Simulation summary

| Compound | Symmetry | Method | Result |
|---|---|---|---|
| Ga(NH3)F3 | Aem2 | HSE06 | calculated band-gap energy 7.68 eV |
| trigonal Ti2C | R-3m | r²SCAN | density of states at the Fermi energy 0.67 per eV per atom |